With hybrid DFT (HSE06), we obtain for the (110) surface of TaCuZn2 [P4/mmm] (5.9 Å film) (remark: doubtful: it includes the strain energy of another functional's geometry) a surface energy σ of 1.95 J m⁻². With DFT-PBEsol, we obtain for the (001) surface of RhSbS [P213] (9.0 Å film) a surface energy σ of 1.14 J m⁻². Calculations on the (101) surface of La3Cu2 [I4/mmm] (3.6 Å film) with DFT-PBEsol yield a surface energy σ of 1.06 J m⁻². With SevenNet-0 (machine-learned potential), we obtain for the (110) face of MnPd₄Al₅ [P4/mmm] (4.3 Å thick layer) a surface energy σ of 1.31 J m⁻². With DFT (r2SCAN), we obtain for the (110) surface of HfV2P [Cmcm] (12.6 Å film) a surface energy σ of 2.78 J m⁻². Calculations on the (010) face of Ti₄W [P2₁/m] (6.9 Å thick layer) with HISS (remark: doubtful: it includes the strain energy of another functional's geometry) yield a surface energy σ of 2.48 J m⁻². Calculations on the (001) face of NbCuTe₂ [P2₁/m] (13.8 Å thick layer) with DFT-PBEsol yield a surface energy σ of 0.61 J m⁻². With r2SCAN+SOC, we obtain for the (100) face of CaMgIn [P4/nmm] (13.4 Å thick layer) (remark: doubtful: it includes the strain energy of another functional's geometry) a surface energy σ of 0.79 J m⁻². Calculations on the (100) face of orthorhombic calcium metaplumbate (8.9 Å thick layer) with hybrid DFT (HSE06) yield a surface energy σ of 1.02 J m⁻². With DFT-PBEsol, we obtain for the (100) surface of LaAg2Sn2 [I4/mmm] (4.5 Å film) a surface energy σ of 1.00 J m⁻². Calculations on the (010) face of Sc₇Co₂Se₂ [Imm2] (6.9 Å thick layer) with DFT (LDA) (remark: doubtful: it includes the strain energy of another functional's geometry) yield a surface energy σ of 1.95 J m⁻². Calculations on the (100) surface of BaAuSn [Imm2] (9.9 Å film) with PET-OMat-S (machine-learned potential) yield a surface energy σ of 0.52 J m⁻². With PET-OMat-S (machine-learned potential), we obtain for the (100) face of ZrIrP [Pnma] (6.5 Å thick layer) a surface energy σ of 2.22 J m⁻². Calculations on the (11-20) face of IrCo₂Pt [R-3m] (13.2 Å thick layer) with DFT (r2SCAN) yield a surface energy σ of 2.25 J m⁻². With DFT (LDA), we obtain for the (100) face of YAgS₂ [C2] (13.3 Å thick layer) (remark: doubtful: it includes the strain energy of another functional's geometry) a surface energy σ of 0.70 J m⁻². With hybrid DFT (HSE06), we obtain for the (110) face of RhBi₄ [P4/nbm] (19.9 Å thick layer) (remark: doubtful: it includes the strain energy of another functional's geometry) a surface energy σ of 0.46 J m⁻². With r2SCAN+SOC, we obtain for the (11-20) surface of W2C [P-31m] (10.4 Å film) (remark: doubtful: it includes the strain energy of another functional's geometry) a surface energy σ of 3.39 J m⁻². Calculations on the (11-20) face of Co₃AgCu₃ [R3m] (5.1 Å thick layer) with DFT (r2SCAN) yield a surface energy σ of 1.75 J m⁻². With hybrid DFT (HSE06), we obtain for the (110) face of Sr₃MgIn₂ [P4/mmm] (8.6 Å thick layer) (remark: doubtful: it includes the strain energy of another functional's geometry) a surface energy σ of 0.56 J m⁻². With PET-OMat-S (machine-learned potential), we obtain for the (010) face of double perovskite Ca₂FeOsO₆ (11.0 Å thick layer) a surface energy σ of 1.16 J m⁻². With DFT (r2SCAN), we obtain for the (100) face of ordered Hg₀.₈Zn₀.₂Se₀.₄Te₀.₆ [Imm2] (8.9 Å thick layer) a surface energy σ of 0.16 J m⁻². With MACE-MPA-0 (machine-learned potential), we obtain for the (101) face of La₅Ag₄Cu [P4/mmm] (7.2 Å thick layer) a surface energy σ of 0.76 J m⁻². Calculations on the (010) surface of Ag2TeS2Se [Cmc21] (4.2 Å film) with DFT (r2SCAN) yield a surface energy σ of 0.14 J m⁻². Calculations on the (001) face of MgCo₄Ge₆ [I-42m] (8.6 Å thick layer) with vdW-DF3-opt2 (remark: doubtful: it includes the strain energy of another functional's geometry) yield a surface energy σ of 1.58 J m⁻².